Compound	Symmetry	Case	Functional	Remark	Relaxation energy in charge state +2, from the equilibrium geometry of charge state +1 [eV]	Mean number of phonons emitted (Huang–Rhys factor) on relaxing in charge state +2 from the charge +1 geometry	1D effective phonon energy ħΩ, charge +2, +2/+1 CCD [meV]	Relaxation energy in charge state +1, from the equilibrium geometry of charge state +2 [eV]	Mean number of phonons emitted (Huang–Rhys factor) on relaxing in charge state +1 from the charge +2 geometry	1D effective phonon energy ħΩ, charge +1, +2/+1 CCD [meV]
indium gallium zinc oxide (InGaZnO4)	P2/m	V_O-Ga_Zn, cation-ordered model, O sublattice site surrounded by 2 Ga + 2 Zn at 1.99 Å on average, spin moment 1 μB at charge +2 and 0 μB at charge +1, higher-energy local minimum at charge +2	r2SCAN	one charge is never the lowest (negative U); the pair isn't bound at some charges; such values missed their lab check	1.11	53	17	1.00	41	20